Simulation summary

Q: What does r²SCAN give for Ba2AcSbO6 (C2/m)?
A: The average volume per atom is 16.8 Å³ per atom.